Simulation summary

At the LDA level, CsCl-type LiAg (space group Pm-3m) shows a near-Fermi-level density of states (DOS, window half-width ≈ 0.2 eV) of 0.297 states/eV per atom, a Fermi-surface average of vF of 10.13 10⁵ m/s, a direction-averaged Drude plasma frequency of 7.927 eV and an orientationally averaged ρλ figure of merit of 8.842 10⁻¹⁶ Ω m².